DFT results

| crystal | system | method | remark | hafnium-177 hyperfine interaction tensor eigenvalue closest to zero [MHz] | intermediate-magnitude principal value of the ¹⁷⁷Hf hyperfine tensor [MHz] | ¹⁷⁷Hf A-tensor eigenvalue of largest magnitude [MHz] |
|---|---|---|---|---|---|---|
| monoclinic hafnium dioxide | F–Ti defect pair (F(O)–Ti(Hf)), charge 0, spin 1/2, on the O site with 3 Hf at a mean 2.08 Å, about C1 symmetry, nucleus: Hf with 7 O at 2.05 to 2.26 Å, 3.57 Å from the atom with the most spin | HSE | hardly checked against measurements for such a metal; the isotropic part lacks core polarization | 3.27 | 3.58 | 4.00 |